Computed values

- oxygen-deficient ferroelectric o-phase ZrO₂ (Pca2_1), uncompensated, O-site vacancy fraction 1.56%, biaxially strained (-2%) (111) film, Zr₃₂O₆₃ cell, single-domain reversal with O anions crossing the cation planes, through the Pbcm structure: DFT-LDA (remark: not checked against measurements) polarisation switching barrier 100.6 meV per formula unit, E_reversed − E_initial (dopants fixed in place) 0.2 meV per formula unit, Ps = ΔP/2 along the c axis 62.5 μC cm⁻²
- Pca2₁ Hf₀.₅Zr₀.₅O₂ with Sr on 6.25% and W on 6.25% of the cation sites, stress-free, single Hf₁₄Zr₁₄Sr₂W₂O₆₄ special quasirandom structure, lowest-barrier path found without constraints for polarization reversal in 32 formula units: DFT (PBEsol) (remark: not checked against measurements) polarisation switching barrier 14.4 meV per formula unit
- wurtzite ZnS with 8.33% Mg on the cation sublattice, stress-free, single Zn₄₄Mg₄S₄₈ special quasirandom structure, lowest-barrier path found without constraints for polarization reversal in 48 formula units: DFT (PBEsol) (remark: not checked against measurements) polarisation switching barrier 76.1 meV per formula unit
- polar orthorhombic (Pca21) ZrO2 with Al on 3.12% of the cation sites and V on 3.12% of the cation sites, stress-free, one quasi-random Zr30AlVO64 cell, uniform polarization reversal through the tetragonal structure: DFT-LDA (remark: not checked against measurements) polarisation switching barrier 23.5 meV per formula unit, E_reversed − E_initial (dopants fixed in place) 3.2 meV per formula unit, Ps = ΔP/2 along the c axis 50.6 μC cm⁻²
- wurtzite AlN with Zn on 12.5% of the cation sites and W on 4.17% of the cation sites, stress-free, one quasi-random Al40Zn6W2N48 cell, uniform polarization reversal through the layered hexagonal structure: r2SCAN meta-GGA (remark: not checked against measurements) polarisation switching barrier 199.8 meV per formula unit, E_reversed − E_initial (dopants fixed in place) 3.7 meV per formula unit, Ps = ΔP/2 along the c axis 131.0 μC cm⁻²
- polar orthorhombic (Pca21) HfO2 with Si on 6.25% of the cation sites and Ti on 6.25% of the cation sites, stress-free, one quasi-random Hf28Si2Ti2O64 cell, uniform polarization reversal through the tetragonal structure: r2SCAN meta-GGA (remark: not checked against measurements; the polar phase is strongly distorted; the tetragonal structure is distorted) polarisation switching barrier 23.2 meV per formula unit, E_reversed − E_initial (dopants fixed in place) 21.9 meV per formula unit, Ps = ΔP/2 along the c axis 26.5 μC cm⁻²
- Sr-doped polar orthorhombic Hf₀.₅Zr₀.₅O₂ (Pca2₁) with Sr on 6.25% of cation sites and charge-compensating vacancies on 3.12% of O sites, (111) epitaxial film, biaxial strain of +2%, alloy modelled by one Hf₁₅Zr₁₅Sr₂O₆₂ SQS, spatially uniform switching by oxygen transit through the metal planes, via Pbcm: DFT (PBEsol) (remark: not checked against measurements; a lower form of the start was found late in this method) polarisation switching barrier 144.9 meV per formula unit, E_reversed − E_initial (dopants fixed in place) 0.0 meV per formula unit, Ps = ΔP/2 along the c axis 66.4 μC cm⁻²
- Pca2₁ HfO₂ with 3.12% Y on cation sites and 1.56% H on anion sites, zero external stress, one special quasi-random Hf₃₁YO₆₃H cell, domain-wall-free switching with interchange of the spacer and polar layers: HSE06 on r2SCAN+rVV10 geometries (remark: not checked against measurements; may be too low, as this method's own top may lie elsewhere; another path to the same state is lower) polarisation switching barrier 52.2 meV per formula unit